Simulation summary

gas-phase dissociation InMe2(NH3) → InMe(NH3) + CH3
functional: ωB97M-V//ωB97X-D3(BJ)
remark: not checked against measurements
BDE at 0 K: 1.30 eV

hydroxylated monoclinic ZrO2(-111), with 4.5 bridging OH per nm², Zr atom (in C6H18N3O3Zr; bonded to 3 N, and to 2 O of the surface) of the adsorbed product of the step O-Zr(NMe2)3* + O3 → O-Zr(NMe2)2(NMeCH2-OOOH)* (earlier: Zr(NMe2)4 binds at O-H and loses NMe2 as HNMe2), coverage 0.75 per nm²
functional: PBEsol ΔSCF on r2SCAN+rVV10 geometries
remark: not checked against measurements; the product may have lower forms; less sure for a transition metal in a compound
core-level Zr 3d5/2 binding-energy shift (relative to Zr bonded to 4 N in gaseous Zr(NMe2)4): 0.19 eV